Formula  Space group  Method  Remark  Highest zone-center phonon frequency [cm⁻¹]
hexagonal zirconium palladium telluride Zr₆PdTe₂  P-62m  PBEsol  without LO-TO splitting  219